Calculated properties

HSE06 run on missing nitrogen atom near the interface of Al₀.₅Ga₀.₅N coherently grown on GaN(0001), 4.2 Å deep in GaN from interface 1, the Ga-polar (0001) face of GaN in contact with Al₀.₅Ga₀.₅N, 4-fold Ga coordinated (remark: one site in one model; this method missed its lab check) finished: E_t − E_v (+1/0), Al₀.₅Ga₀.₅N = 3.54 eV, conduction band minimum of Al₀.₅Ga₀.₅N minus the (+1/0) charge transition level = 0.61 eV, E_t − E_v (0/-1), GaN = 3.16 eV, conduction band minimum of GaN minus the (0/-1) charge transition level = 0.05 eV, E_t − E_v (0/-1), Al₀.₅Ga₀.₅N = 3.60 eV, conduction band minimum of Al₀.₅Ga₀.₅N minus the (0/-1) charge transition level = 0.55 eV